monoclinic Li3PaTi2Te6 in C2/m / r²SCAN+rVV10 / total magnetic moment per atom: 0.00 μB per atom
tetragonal Rb4YNp3O12 in I4/mmm / r²SCAN+U / total magnetic moment per atom: 0.00 μB per atom
triclinic K2GaTiCl6 in P-1 / r²SCAN+U+rVV10 / total magnetic moment per atom: 0.00 μB per atom
CeAc2UN4 in P2/m / r2SCAN / total magnetic moment per atom: 0.00 μB per atom
Cs2PdPu3O12 in C2/m / r2SCAN / total magnetic moment per atom: 0.22 μB per atom
monoclinic MgPd2F8 in C2/m / r2SCAN / total magnetic moment per atom: 0.00 μB per atom
tetragonal YMnCoB2 in I-4m2 / r2SCAN / total magnetic moment per atom: 0.44 μB per atom
monoclinic CaMn5Cl12 in C2/m / r²SCAN+U+rVV10 / total magnetic moment per atom: 0.28 μB per atom
tetragonal LaCo2Ge2 in P4/nmm / r2SCAN / total magnetic moment per atom: 0.00 μB per atom
trigonal RbLiSbCl6 in P312 / r²SCAN+rVV10 / total magnetic moment per atom: 0.00 μB per atom
orthorhombic Ta5VRu6 in Immm / r2SCAN / total magnetic moment per atom: 0.00 μB per atom
monoclinic Zr3Ti2Al4 in C2/m / r2SCAN / total magnetic moment per atom: 0.00 μB per atom